Calculated properties

Formula, Symmetry, Functional, Result, observed
Rh9Ir2Cu, P4/mmm, r2SCAN, Rh-4d N(EF) per eV per Rh atom 1.12; Ir-5d N(EF) per eV per Ir atom 1.13; Cu-3d N(EF) per eV per Cu atom 0.51, -
příbramite (CuSbSe2), "Pnma, No. 62", HSE06, calculated bandgap 1.21 eV, optical gap = 1.05 eV